- reaction Ru(acac)2(CO)2* → Ru(acac)(CO)2* + acac* on Ru(0001) precovered with 7.5 H per nm², 1.59 nm² cell, acac: acetylacetonate: r2SCAN+rVV10//rev-vdW-DF2 (remark: the same calculation in rev-vdW-DF2 missed its lab check on clean surfaces' barriers; any barrier to entering the layer is left out; the saddle is mainly another motion than the bond's breaking) apparent activation barrier, referenced to the gas-phase reactant -2.44 eV